Simulation summary

HISS run on 4H-SiC (space group P63mc), Mg on Si's site next to P on C's site, on the quasi-cubic site of C and the quasi-cubic site of Si, net spin 1 μB at charge 0 and 0 μB at charge -1 finished: total mass-weighted distortion ΔQ (0/-1) = 0.95 amu^½ Å, largest single-atom relaxation between charge states 0 and -1 = 0.08 Å
rev-vdW-DF2//r²SCAN+rVV10 run on SiH2(NEt2)2 adsorbed on bare β-Ga2O3(010), molecular adsorption, coverage 0.49 nm⁻² (remark: not checked against measurements; partly dissociated, with a bond stretched by over 18%; the surface is metastable, as it has a lower form; at best metastable, as a reacted form is lower in r2SCAN+rVV10) finished: E_ads (negative for stable adsorption) = -2.58 eV
rev-vdW-DF2 run on bare (100) surface of ZrN, ordered monolayer of the phosphonic acid C4H11O3P (R-PO(OH)2 → RPO3H* + ½ H2, R = butyl), 3.82 molecules/nm², 2 per cell finished: number of gauche defects in the chains = 0 per cell, mean molecule–substrate bond count = 2 per molecule, bond length ⟨r(O_mol–Zr_surf)⟩ = 2.21 Å
HSE06 (partly with r²SCAN force constants) + T-matrix and Boltzmann transport run on ZnInGaO4 (space group R3m, No. 160), cobalt-for-zinc substitution (Co_Zn), ordered structure, charge state +1, 4 unpaired electrons, phonon-carrier scattering neglected, defect concentration 1×10²⁰ cm⁻³, T = 300 K, RTA (remark: the same calculation in r2SCAN missed its lab check on dopants that give free carriers; the defect's scattering is probably a little low; leaves out scattering by the defect's spin or reorientation; the change in the bonds probably reaches beyond the atoms calculated; the real, disordered material conducts heat much less well) finished: 50% accumulation frequency of the lattice thermal conductivity = 1.7 THz, phonon MFP Λ at κ_cum/κL = 50% = 180 nm
HSE06-D3(BJ)//r²SCAN+rVV10 run on α-cristobalite SiO2(101) with 4.9 single silanols per nm², reaction Sn-O-H* + Ti(OMe)4 → Sn-O-Ti(OMe)3* + MeOH (next cycle's ligand exchange; following O-H* + SnCl4 → O-SnCl3* + HCl and then O-SnCl3* + H2O → O-SnCl2(OH)* + HCl and then O-SnCl2(OH)* + H2O → O-SnCl(OH)2* + HCl and then O-SnCl(OH)2* + H2O → O-Sn(OH)3* + HCl; the grafted Sn is bonded to one O and one OH of the surface), 1.63 nm² cell (remark: other bonds change too; the starting surface has a lower form) finished: computed transition-state bandgap of the thin slab with surface states included = 5.70 eV, computed band gap of the thin slab after the reaction step (surface states included, any gas-phase product removed) = 5.18 eV, post-reaction HOMO level of the slab relative to E_vac (any gaseous by-product removed) = -7.85 eV, E_LUMO − E_vac of the slab after reaction, with any gaseous byproduct removed = -2.67 eV
PBEsol ΔSCF on HSE06 geometries run on monoclinic-phase (001) HfO2 on top of a-SiO2, O atom (bonded to 1 Si at 1.62 Å and 2 Hf at 2.08 to 2.52 Å; 2.8 Å from the defect's centre; 0.2 Å into the monoclinic HfO2 from the interface) at an O vacancy (charge -1; spin moment 1 μB; 0.6 Å into the amorphous SiO2 from the interface) in a stack (remark: atoms' shifts narrowly missed their lab check; one small model of the interface; the mean of any spin-split line) finished: O 1s binding energy shift with respect to the average peak position within the monoclinic HfO2 without the defect = 0.00 eV
r2SCAN meta-GGA run on amorphous In-Ga-Zn-O (In:Ga:Zn = 1:3:2), Ga atom (bonded to 4 O; 3.83 Å from the defect) at an O vacancy (charge 0; the missing O was bonded to 1 In and 2 Zn; nearest metals Zn at 1.8 Å, In at 1.8 Å, Zn at 1.8 Å, In at 3.4 Å and In at 3.4 Å) (remark: not checked against measurements; a learned potential made the glass; with the core hole its sign may differ) finished: Ga 1s XPS binding energy shift (initial-state approximation) referenced to the mean of all Ga sites in the defect-free film = 0.12 eV, initial-state chemical shift of the Ga 1s XPS binding energy from the same atom's defect-free value = 0.01 eV
LAK on r²SCAN geometries run on amorphous In-Ga-Zn-O (In:Ga:Zn = 5:1:6), In atom (with a share of the trapped electrons; neighbours O at 2.14, 2.15 and 2.20 Å; nearest metal Ga at 2.77 Å; 1.7 Å from the defect) at an O vacancy holding one H (charge -1; as H on metal; the missing O was bonded to 2 In and 1 Ga; nearest metals Ga at 1.6 Å, In at 1.7 Å, In at 2.4 Å, Zn at 3.3 Å and Zn at 3.7 Å) (remark: such values missed their lab check, which had only other elements; a learned potential made the glass; it may ionize in a larger cell; metals trap two of the electrons, and in HSE06 such forms are almost never as stable as charge +1) finished: ¹¹⁵In C_Q = 309 MHz, quadrupolar asymmetry = 0.48
ωB97X-D3(BJ) run on gas-phase reaction Mo(MeCp)(CO)(NO) + Si(OH)(OSiH3)3 → MoH(OSi(OSiH3)3)(MeCp)(CO)(NO), second reactant: a molecular model of a lone silanol; surface modeled: silica (remark: the path may end in a higher isomer of the product) finished: molar reaction entropy ΔrS at T = 298 K and p = 1 bar = -227.8 J/(mol K), ZPE contribution to the enthalpy of reaction = 0.4 kJ/mol
harmonic transition-state theory on optB88-vdW//rev-vdW-DF2 run on reaction Rh(cyclo[CH2CHCHCHCHCH])(EtCp)* → Rh(EtCp)* + cyclo[CH2CHCHCHCHCH]* on Rh(100) (remark: the same calculation in rev-vdW-DF2 missed its lab check on barriers; the barrier may be far too high, as the path may not begin at the reactant's lowest pose) finished: log10(k_rev/s⁻¹) at 300 °C, per site at unit coverages = 5.9
r2SCAN meta-GGA run on AlN (P63mc) with C on 2.78% of the Al sites (1.3×10²¹ cm⁻³), periodic array of neutral dopants, at the undoped r2SCAN lattice, site symmetry m, no spin-orbit coupling (remark: not checked against measurements; other states lie between the host-like edges) finished: computed gap between occupied and unoccupied bands of the doped supercell at the sampled k-points = 1.868 eV
r2SCAN meta-GGA run on Mo (space group Im-3m, No. 229), cleavage fracture on a (100) plane decorated with Cd_Mo substitutional defects, Cd areal density 2.52 nm⁻², i.e. 1 per 4 in-plane primitive cells, uncharged cell, interlayer spacing 1.58 Å at the cut (remark: this method missed its lab check; r2SCAN probably overstates the clean faces' magnetism) finished: relaxed ΔW_sep per Cd atom (bulk-to-surface E_seg, negative if embrittling) = -3.05 eV, relative change in relaxed W_sep vs. the pure crystal = -18.1 %